Simulation summary

DFT (PBEsol) gives Fe2In3 (P-3m1) an orbital moment of the most magnetic element of 0.100 μB, a Poisson's ratio (Hill average) of 0.344, a longitudinal speed of sound in a polycrystal of 4.051 km/s, a transverse speed of sound in a polycrystal of 1.973 km/s and an elastic Debye temperature of 250.6 K.